With HSE12s, we obtain for In3AlP2Sb2 (Pmm2) (lattice fixed to that of In3AlP2As2) a calculated band-gap energy of 1.13 eV.
With vdW-DF-cx, we obtain for InAlB2N4 (Pm) ([001] axis strained by -2.25%, remaining dimensions unchanged) a calculated band-gap energy of 2.59 eV.
Calculations on Sc2Al3AgSe8 (Imm2) with r2SCAN yield a calculated band-gap energy of 0.79 eV.
With HSE06, we obtain for TiNiSb (P63mc) a calculated band-gap energy of 0.00 eV.
With DD-PBE0, we obtain for InGa2Al2N5 (Cm) a calculated band-gap energy of 3.05 eV.
Calculations on InAlAsSb (Pmm2) (ε_[010] = +1.2%, uniaxial) with HISS+SOC yield a calculated band-gap energy of 1.08 eV.
Calculations on SrAl2Te4 (I422) (-2.25% (001) biaxial strain) with ωB97X yield a calculated band-gap energy of 6.33 eV.
Calculations on ScMoN3 (Ama2) (+1.5% (100) biaxial strain) with HSE06 yield a calculated band-gap energy of 1.70 eV.
In experiments on MgLa (Pm-3m), the band gap is 0 eV (a metal, no gap). With HSE06, we obtain for CsCl-type MgLa a calculated band-gap energy of 0.00 eV.
Calculations on Mg3Hf3NiPd5 (Cmm2) (pressurized to 8 GPa) with vdW-DF3-opt2 yield a calculated band-gap energy of 0.00 eV.
With ωB97X, we obtain for CaSe3 (Aea2) a calculated band-gap energy of 5.56 eV.
Calculations on Ag2GaBTeSe3 (P1) with HSE06 yield a calculated band-gap energy of 1.79 eV.
With SCAN+rVV10, we obtain for Hf3Ru2Ir (P4/mmm) a calculated band-gap energy of 0.00 eV.
Calculations on SrAlSiO4F (C2/c) with HSE06 yield a calculated band-gap energy of 6.97 eV.
Calculations on Cu3AgCl4 (I-42m) with GW (G0W0@HSE06) yield a calculated band-gap energy of 2.45 eV.
With HSE06, we obtain for KAlS2 (I-4m2) a calculated band-gap energy of 3.68 eV.